| Compound | Case | Method | Integrated spin density summed over all C sites [electrons] | Integrated spin density summed over all S sites [electrons] | Integrated spin density summed over all Si sites [electrons] | Integrated spin density summed over all V sites [electrons] |
|---|---|---|---|---|---|---|
| 4H-SiC | pair made of a vanadium-on-Si substitution and a S-on-C substitution, 4H polytype, charge +2, spin 1/2, on the quasi-cubic site of C and the quasi-cubic site of Si, about Cs symmetry | PBEsol on HSE06 geometries | 0.07 | 0.01 | 0.09 | 0.83 |